Simulation summary

clean Pd(111) surface, surface Pd atom (bonded to 9 Pd, and to 2 C of the adsorbate; 0.2 Å above the adsorbate-free surface's top heavy atom) beside intact adsorbed hexafluoroacetylacetone (enol), adsorbed at an areal density of 0.95/nm² by RPBE ΔSCF on r2SCAN+rVV10 geometries (remark: its lab check passed, but had no case like this) => core-level Pd 3d5/2 binding energy (from the Fermi level, calibrated to one measured line) 335.84 eV, core-level Pd 3d5/2 binding-energy shift (relative to the substrate's own line) 0.76 eV